{"formula": "Cs2AgFeCl6", "sg": "Fm-3m", "case": "(110) surface, 14.3 Å film", "xc": "AM05", "remark": "not the ground state", "largest spin moment on one atom [μB]": 3.863}
{"formula": "W2MnB2", "sg": "P4/mbm", "case": "O(i)^0 center, 30-atom cell", "xc": "HSE06", "remark": "not the ground state; doubtful: the result may have an error that comes from the set-up or the analysis", "largest spin moment on one atom [μB]": 3.246}
{"formula": "CuMnVO4", "sg": "Cmcm", "xc": "r2SCAN", "remark": "not the ground state", "largest spin moment on one atom [μB]": 4.439}
{"formula": "MnCoO4", "sg": "C2/m", "xc": "HSE06+D3(BJ)", "largest spin moment on one atom [μB]": 2.803}